PBEsol on HSE06 geometries run on diamond cubic Si in Fd-3m, Sc on Si's site, charge 0, spin 1/2, about Cs symmetry, nucleus: Si with 4 Si at 2.35 to 2.36 Å, 7.19 Å from the atom with the most spin (remark: sensitive to the k-mesh) finished: Voronoi atomic spin population ρ = 0.009 electrons
PBEsol run on cubic Pt in Fm-3m, freestanding 0.9-nm-thick (111)-oriented thin film, 4 atomic layers finished: N(EF) = 2.24 states/(eV atom)